Calculated properties

| crystal | system | method | remark | shift in the top-electrode electron injection barrier, referenced to the stoichiometric interface [eV] |
|---|---|---|---|---|
| zero-bias junction of FE Hf₀.₅Zr₀.₅O₂(001) (Pca2_1) with Ti-terminated TiN(111) on both sides | 8 cation planes thick, ordered alloy, rock-salt TiN strained to fit the film, abrupt single-domain model, polarization counted from cubic fluorite, with W in place of all the outermost cations and 1 O added for each outermost cation at its top interface, polarized toward the top interface | PBEsol on r²SCAN+rVV10 geometries | not checked against measurements; sensitive to spin; the reference film became distorted at an interface | 1.72 |
| a shorted capacitor of polar (Pca21) Hf0.5Zr0.5O2 (111) between Ir(111) electrodes | 6 cation planes thick, ordered alloy, fcc Ir strained to fit the film, abrupt single-domain model, polarization counted from cubic fluorite, with 1/2 O removed for each outermost cation at its top interface, polarized toward the top interface | LDA on r²SCAN+rVV10 geometries | not checked against measurements | -0.28 |
| ferroelectric Pca2_1 Hf₀.₅Zr₀.₅O₂(001) film sandwiched between Mo(110) electrodes under short-circuit conditions | 8 cation planes thick, ordered alloy, bcc Mo strained to fit the film, abrupt single-domain model, polarization counted from cubic fluorite, with 1 O added for each outermost cation at its top interface, polarized toward the top interface | LDA on r²SCAN+rVV10 geometries | not checked against measurements | 0.08 |
| a shorted capacitor of polar (Pca21) ZrO2 (111) between Ru(0001) electrodes | 6 cation planes thick, hcp Ru strained to fit the film, abrupt single-domain model, polarization counted from cubic fluorite, with 1/2 F added for each outermost cation at its top interface, polarized toward the top interface | PBEsol on r²SCAN+rVV10 geometries | not checked against measurements; rough, as the potential in the film isn't linear; the film became distorted at an interface | 0.09 |
| a shorted capacitor of polar (Pca21) Hf0.5Zr0.5O2 (111) between Pt(111) electrodes | 6 cation planes thick, ordered alloy, fcc Pt strained to fit the film, abrupt single-domain model, polarization counted from cubic fluorite, with 1/2 O added and 1/2 H added for each outermost cation at its top interface, polarized toward the top interface | RPBE on r²SCAN+rVV10 geometries | not checked against measurements; an electrode reconstructed; an electrode reconstructed in the reference capacitor | 0.33 |
| a shorted capacitor of polar (Pca21) Hf0.5Zr0.5O2 (001) between W(110) electrodes | 8 cation planes thick, ordered alloy, bcc W strained to fit the film, abrupt single-domain model, polarization counted from cubic fluorite, with 1/2 F added for each outermost cation at its top interface, polarized toward the top interface | LDA on r²SCAN+rVV10 geometries | not checked against measurements | 0.12 |
| a shorted capacitor of polar (Pca21) Hf0.5Zr0.5O2 (111) between Ru(0001) electrodes | 6 cation planes thick, ordered alloy, hcp Ru strained to fit the film, abrupt single-domain model, polarization counted from cubic fluorite, with Hf in place of all the outermost cations at its top interface, polarized away from the top interface | RPBE on r²SCAN+rVV10 geometries | not checked against measurements | -0.07 |